First-principles data

crystal & system & theory & remark & argon–host closest-approach distance [angstrom] & argon coordination number \\
\hline
an extra Ar atom in amorphous Ta2N & mean over cells, at the most stable site & r2SCAN meta-GGA & a most stable site has a host atom moved to another place, and a lower one may have been missed; a learned potential made the glass & 2.64 & 10.3 \\